DFT results

MgZn2HgSe4 (space group Pmm2); r2SCAN; V/N: 25.2 Å³ per atom